Formula; Case; Theory; Remark; Segregation energy from a substitutional site in bulk Mo (negative if bound) (most stable site) [eV]
tantalum at the Σ13 (510)[001] symmetric tilt boundary of body-centered cubic Mo; solute coverage of one atom per 0.76 nm²; r²SCAN; this method missed its lab check; -0.35